First-principles data

TiMo5Al2 in No. 166, substitutional Ga on the Al site, 1-in-8 replacement by r²SCAN+SOC → substitution energy 0.25 eV
ZrTiSe4 in No. 10, substitutional C on the Se site (next to 1 Ti and 2 Zr), 1-in-16 replacement by SevenNet-0 (machine-learned potential) (remark: doubtful: it includes the strain energy of another functional's geometry) → substitution energy 3.23 eV
In3PAs2 in No. 6, substitutional Ge on the P site (site 1 of 2), 1-in-4 replacement by r²SCAN+rVV10 → substitution energy 1.44 eV
SrPtGa3 in No. 15, substitutional Li on the Ga site (5-fold site), 1-in-18 replacement by PET-MAD-S 1.6 (machine-learned potential) → substitution energy 0.65 eV
Hf5Si3 in P63/mcm, Pb substituting for Si, 1 in 12 by DFT-r2SCAN → substitution energy 2.20 eV
SrGa2Se2Te2 in Cccm, I substituting for Se, 1 in 8 by r²SCAN+rVV10 (remark: doubtful: it includes the strain energy of another functional's geometry) → substitution energy 0.91 eV
ZrGe2N4 in No. 160, substitutional Ga on the Ge site (3-fold site), 1-in-8 replacement by OFR2 (remark: doubtful: it includes the strain energy of another functional's geometry) → substitution energy 0.36 eV
Zr3O in No. 182, substitutional Re on the Zr site, 1-in-18 replacement by r²SCAN+SOC → substitution energy 2.29 eV
RuIrO4 in Cmmm, Cl substituting for O (next to 2 Ir and 1 Ru), 1 in 16 by DFT-r2SCAN → substitution energy 2.84 eV
Ba3SiO5 in No. 140, substitutional Ru on the Si site, 1-in-4 replacement by DFT-PBEsol → substitution energy 8.35 eV
Sn6SiO8 in No. 119, substitutional Ti on the Sn site, 1-in-12 replacement by r²SCAN+D3(BJ) → substitution energy -0.89 eV
Ti3Nb3Al10 in No. 65, substitutional Hf on the Nb site (next to 12 Al), 1-in-6 replacement by SOGGA (remark: doubtful: it includes the strain energy of another functional's geometry) → substitution energy -0.23 eV